Simulation summary

## Ga at the Σ3 (111)[1-10] symmetric tilt grain boundary in bcc Mo, one solute atom per 0.69 nm²
RPBE results
remark: the same calculation in r2SCAN missed its lab check
E_seg at the most favorable segregation site, relative to a substitutional site in bulk Mo (negative if bound): -0.47 eV

## Au at the coincidence interface of Mo(110) with Ru(0001), one solute atom per 1.05 nm², matched at 15:16 surface cells, rotated by 24.7°, Ru strained by 3% and 0.9%
DFT (PBEsol) results
remark: not checked against measurements; an idealized interface, with no sites tried inside the Ru
E_seg at the most favorable segregation site, relative to a substitutional site in bulk Mo (negative if bound): -0.71 eV

## V impurity at the Mo(110)/bcc-Ta(110) coincidence-site-lattice interface, Γ = 1/0.63 atoms/nm², 9:8 interface supercell, twisted by 19.5°, Ta lattice strained 1.1% and 1.1%
r2SCAN meta-GGA results
remark: not checked against measurements; an idealized interface, with no sites tried inside the Ta; an atom of the conductor has entered the other material
E_seg at the most favorable segregation site, relative to a substitutional site in bulk Mo (negative if bound): 0.06 eV

## bismuth segregated at the Mo(001)∥TiN(001) coincidence interface, 1 solute per 0.79 nm², 8:9 surface unit cell match, twist angle 45°, TiN strain -0.7% and -0.7%
DFT (PBEsol) results
remark: not checked against measurements; an idealized interface, with no sites tried inside the TiN
E_seg at the most favorable segregation site, relative to a substitutional site in bulk Mo (negative if bound): -1.73 eV

## Si at the Mo/TaN coincidence phase boundary, (110) plane of Mo against the N-terminated (0001) plane of WC-type TaN, 1 solute per 1.05 nm², 15:14 surface unit cell match, twist angle 0.4°, TaN strain 1.4% and -0.7%
RPBE results
remark: not checked against measurements; an idealized interface, with no sites tried inside the TaN
E_seg at the most favorable segregation site, relative to a substitutional site in bulk Mo (negative if bound): -0.28 eV

## Ag segregant at the coincidence interface between Mo(110) and β-Si3N4(0001), 1 solute per 1.05 nm², 15:2 surface unit cell match, twist angle 19.5°, Si3N4 strain 3.6% and 1.5%
DFT (PBEsol) results
remark: not checked against measurements; an idealized interface, with no sites tried inside the Si3N4
E_seg at the most favorable segregation site, relative to a substitutional site in bulk Mo (negative if bound): -1.12 eV

## P dopant at the coincidence-site-lattice interface between Mo(110) and two stacked graphene sheets, most compressed Mo lattice site, one substitutional solute per 1.12 nm² of interface, 16:22 surface-cell coincidence, 6.2° rotation between lattices, graphene strain -0.1% / -2.6%
r2SCAN+rVV10 results
remark: not checked against measurements; an idealized interface, with no sites tried inside the graphene
impurity segregation energy with respect to the substitutional position in bulk Mo (negative = attractive): -1.13 eV